compound & case & functional & remark & maximum recoil energy of any Mg target atom [eV] & maximum recoil energy of any O target atom [eV] \\
\hline
bare MgO(100) & one impact of a neutral 25 eV Ar atom, incident along the normal, on a line that passes 1.09 Å from O at the top and 1.11 Å from Mg at the top, slab at 0 K & r2SCAN molecular dynamics & the total energy wasn't well conserved; one trajectory, not a mean & 6.32 & 4.27 \\